Calculated properties

| crystal | space group | theory | result |
|---|---|---|---|
| LaRh<sub>2</sub>Sb<sub>2</sub> | P4/nmm | r2SCAN meta-GGA | electrons per atom (filled shells, Sb 5s) 1.5; band centre from the Fermi level (filled shells, Sb 5s) -10.20 eV; electrons per atom (filled shells, Sb 5p) 3.3; band centre from the Fermi level (filled shells, Sb 5p) -3.83 eV |
| WCrRuPt | Pmmm | r2SCAN meta-GGA | electrons per atom (filled shells, Pt 5d) 8.8; band centre from the Fermi level (filled shells, Pt 5d) -4.58 eV |
| La<sub>2</sub>CoRu | P2<sub>1</sub>/m | r2SCAN meta-GGA | electrons per atom (filled shells, Ru 4d) 7.4; band centre from the Fermi level (filled shells, Ru 4d) -2.08 eV |
| Hf<sub>2</sub>MnZn | P4/mmm | r2SCAN meta-GGA | electrons per atom (filled shells, Hf 5d) 3.3; band centre from the Fermi level (filled shells, Hf 5d) -2.07 eV; electrons per atom (filled shells, Mn 3d) 6.0; band centre from the Fermi level (filled shells, Mn 3d) -1.37 eV; electrons per atom (filled shells, Zn 3d) 9.9; band centre from the Fermi level (filled shells, Zn 3d) -7.28 eV |
| La<sub>4</sub>Ce<sub>3</sub>AcN<sub>8</sub> | R-3m | r2SCAN meta-GGA | electrons per atom (filled shells, N 2p) 3.9; band centre from the Fermi level (filled shells, N 2p) -2.36 eV |
| TbAsS | Pnma | r2SCAN meta-GGA | electrons per atom (filled shells, Tb 5d) 1.9; electrons per atom (filled shells, As 4s) 1.7; band centre from the Fermi level (filled shells, As 4s) -10.94 eV; electrons per atom (filled shells, As 4p) 3.4; electrons per atom (filled shells, S 3p) 4.7; band centre from the Fermi level (filled shells, S 3p) -3.29 eV |
| Ti<sub>6</sub>Zn<sub>5</sub>In | Immm | r2SCAN meta-GGA | electrons per atom (filled shells, Ti 3d) 3.1; band centre from the Fermi level (filled shells, Ti 3d) -1.49 eV; electrons per atom (filled shells, Zn 3d) 9.9; band centre from the Fermi level (filled shells, Zn 3d) -7.25 eV; electrons per atom (filled shells, In 5s) 1.3; band centre from the Fermi level (filled shells, In 5s) -6.39 eV |
| La<sub>4</sub>Cu<sub>3</sub>Zn | Pmm2 | r2SCAN meta-GGA | electrons per atom (filled shells, La 5d) 2.4; band centre from the Fermi level (filled shells, La 5d) -1.45 eV; electrons per atom (filled shells, La 4f) 0.1; band centre from the Fermi level (filled shells, La 4f) -1.32 eV; electrons per atom (filled shells, Cu 3d) 9.7; band centre from the Fermi level (filled shells, Cu 3d) -3.18 eV |
| KLiGa2H8 | R-3 | r2SCAN meta-GGA | electrons per atom (filled shells, K 3p) 6.0; band centre from the valence band top (filled shells, K 3p) -12.09 eV; electrons per atom (filled shells, Ga 4s) 0.9; band centre from the valence band top (filled shells, Ga 4s) -5.58 eV; electrons per atom (filled shells, Ga 4p) 2.1; band centre from the valence band top (filled shells, Ga 4p) -1.11 eV |
| Hf<sub>4</sub>Fe<sub>2</sub>Bi<sub>5</sub> | P2/m | r2SCAN+rVV10 | electrons per atom (filled shells, Bi 6p) 3.4; band centre from the Fermi level (filled shells, Bi 6p) -2.68 eV |
| CuSi<sub>2</sub>P<sub>3</sub> | Cc | r2SCAN meta-GGA | electrons per atom (filled shells, Cu 3d) 9.7; band centre from the valence band top (filled shells, Cu 3d) -3.08 eV; electrons per atom (filled shells, Si 3p) 2.4; electrons per atom (filled shells, P 3p) 3.8; band centre from the valence band top (filled shells, P 3p) -4.34 eV |
| Y<sub>2</sub>Pd<sub>4</sub>ZnSi<sub>3</sub> | P-4m2 | r2SCAN meta-GGA | electrons per atom (filled shells, Y 4d) 2.1; band centre from the Fermi level (filled shells, Y 4d) -2.47 eV; electrons per atom (filled shells, Pd 4d) 9.3; band centre from the Fermi level (filled shells, Pd 4d) -3.98 eV; electrons per atom (filled shells, Zn 3d) 10; band centre from the Fermi level (filled shells, Zn 3d) -7.48 eV |
| C5H11NO2 | P21/c | r2SCAN+rVV10 | electrons per atom (filled shells, C 2p) 2.8; band centre from the valence band top (filled shells, C 2p) -3.80 eV; electrons per atom (filled shells, H 1s) 0.7; band centre from the valence band top (filled shells, H 1s) -4.93 eV; electrons per atom (filled shells, O 2p) 4.6; band centre from the valence band top (filled shells, O 2p) -2.84 eV |
| LaYSb | I4/mmm | r2SCAN+rVV10 | electrons per atom (filled shells, La 5d) 2.5; band centre from the Fermi level (filled shells, La 5d) -1.63 eV; electrons per atom (filled shells, La 4f) 0.2; band centre from the Fermi level (filled shells, La 4f) -1.14 eV; electrons per atom (filled shells, Y 4d) 2.0; band centre from the Fermi level (filled shells, Y 4d) -1.95 eV |
| Y<sub>2</sub>VPt<sub>3</sub>Si<sub>4</sub> | P-4m2 | r2SCAN meta-GGA | electrons per atom (filled shells, Si 3p) 3.0; band centre from the Fermi level (filled shells, Si 3p) -3.95 eV |
| LaGa4 | I4/mmm | r2SCAN meta-GGA | electrons per atom (filled shells, Ga 4p) 2.1; band centre from the Fermi level (filled shells, Ga 4p) -3.84 eV |